Computed values

Task: estimate the r2SCAN meta-GGA result for SrY2Ge2 (P4/mbm).
Answer: electrons per atom (filled shells, Y 4d) 2.1, band centre from the Fermi level (filled shells, Y 4d) -1.61 eV, electrons per atom (filled shells, Ge 4s) 1.4, band centre from the Fermi level (filled shells, Ge 4s) -8.44 eV, electrons per atom (filled shells, Ge 4p) 3.3 and band centre from the Fermi level (filled shells, Ge 4p) -2.30 eV

Task: estimate the r2SCAN meta-GGA result for Cs$_{3}$Ac(AsO$_{4}$)$_{2}$ (P-3m1, No. 164).
Answer: electrons per atom (filled shells, Cs 5p) 5.9, band centre from the valence band top (filled shells, Cs 5p) -6.55 eV, electrons per atom (filled shells, Ac 6d) 1.2, band centre from the valence band top (filled shells, Ac 6d) -2.95 eV, electrons per atom (filled shells, Ac 5f) 0.5 and band centre from the valence band top (filled shells, Ac 5f) -2.14 eV